Calculated properties

RbOsIrP2 (space group I-4m2) by r2SCAN meta-GGA => volume-specific absorption cross-section σ_abs/V of a small sphere in H₂O (400–700 nm) 12 μm²/μm³, volume-specific absorption cross-section σ_abs/V of a small sphere in H₂O (700–1350 nm) 4.1 μm²/μm³
Sr3Nb2MoO9 (space group P-3m1) by r2SCAN+U => magnetization M 0.13 μ_B/atom
Tl2CeGeS4 (space group P2/m) by r2SCAN+rVV10 => density-of-states mass of conduction electrons 16 mₑ, electron effective density of states (Nc) at room temperature 1.6e+21 cm⁻³, energy separation to the next conduction band 0.00 eV, hole effective mass 0.51 mₑ, hole DOS mass m_dh 0.73 mₑ, effective density of states in the valence band at room temperature 1.6e+19 cm⁻³
MgCo4Al8 (space group I4/mmm) by r2SCAN meta-GGA => avg. Bader charge (Mg) 1.63 e, avg. Bader charge (Co) -2.84 e, avg. Bader charge (Al) 1.22 e
Ni3Si (space group I4/mmm) by r2SCAN meta-GGA => n(Ni 3d) per atom summed over filled states 8.9, band center ε_3d − E_F of occupied Ni states -2.17 eV, n(Si 3p) per atom summed over filled states 3.1, band center ε_3p − E_F of occupied Si states -5.07 eV
Ta6Mo (space group C2/m) by r2SCAN meta-GGA => n(Ta 5d) per atom summed over filled states 4.0, band center ε_5d − E_F of occupied Ta states -1.83 eV, n(Mo 4d) per atom summed over filled states 5.4, band center ε_4d − E_F of occupied Mo states -1.98 eV
C10H8Cl2Fe (space group C2/c) by r2SCAN meta-GGA => r²SCAN bandgap excluding SOC 3.05 eV
Rb2CeSe3 (space group C2/m) by r2SCAN+rVV10 shifted to the HSE06 gap => refractive index at 589 nm normal to the ab plane 2.73, n_a(589 nm) 3.75, n_b(589 nm) 3.78